Calculated properties

luzonite-type Ga₀.₇₅Al₀.₂₅As, Pb_Ga center, atomically ordered alloy by r2SCAN with HSE06 band edges (remark: such peaks were too low in GaN; this method missed its lab check on levels) -> photoluminescence peak energy for radiative recombination of a valence-band hole with the defect in charge state 0 1.09 eV
Al₇BN₈ [Cm, No. 8], Ca_Al center, alloy with ordered site occupancy, 4b crystallographic site with 4 adjacent nitrogen atoms, 1.90 Å away on average by r2SCAN with HSE06 band edges + a polaron self-interaction correction (remark: a lower state may be missing; such peaks were too low in GaN; this method missed its lab check on levels) -> peak photon energy emitted if electron capture by the 0 charge state is radiative 2.81 eV
normal spinel MgAl₂O₄, Pt_Mg center by r2SCAN with HSE06 band edges (remark: such peaks were too low in GaN) -> peak photon energy emitted if electron capture by the +1 charge state is radiative 3.04 eV